Computed values

| crystal | space group | system | functional | remark | result |
|---|---|---|---|---|---|
| β-Ga2O3 | #12 | zinc–tin complex (Zn_Ga–Sn_Ga), lowest formation energy configuration for each q | DFT-r2SCAN | the pair may not be bound; the supercell may bias an open shell's anisotropy; not checked against measurements | change in formation energy per unit tensile biaxial strain in the (001) plane for charge state +2 with the Fermi level at the valence band maximum -187 meV/%; strain derivative of the defect formation energy under uniaxial tension along [100], charge state +2, Fermi level at the VBM -46 meV/% |
| V_C close to the interface between nitrided SiO2 and the polar faces of 4H-SiC | - | 3.2 Å into the 4H-SiC from interface 2, the C face, (000-1), of 4H-SiC against nitrided SiO2, at a site bonded to 4 Si | TASK | one site in one model; includes a wider rearrangement of the stack; the carrier is trapped on other atoms nearby; involves a charge that breaks a bond of the interface's own; not converged with the cell's size; the same calculation in HSE06 missed its lab check | E(+2/+1) − E_V in terms of the 4H-SiC valence band edge 0.42 eV |